First-principles data

| compound | case | functional | mean H–Si distance (defect H to 4 Si neighbours) [Å] |
|---|---|---|---|
| zincblende SiC | H in an interstitial position (Hᵢ), 3C polytype, charge -1, Td symmetry | HSE06 at r²SCAN's lattice | 1.812 |